Computed values

At the B3LYP level, GaMg2CuS4 (space group No. 121) shows a static dielectric constant of 7.6. At the optB86b-vdW level, hexagonal vanadium disilicide shows a computed band gap of 0.00 eV. Measurements on it find a band gap of 0 eV (a metal, no gap). According to r2SCAN, a (001)-oriented surface of ScSbTe (space group No. 62) has an ionization energy of 4.75 eV. According to r2SCAN, Ag2FeSnS4 (space group I-42m) has a largest atomic moment of 3.27 μB, a magnetisation of 0.00 T and a lead of parallel spins over the best other order of -11 meV per magnetic atom.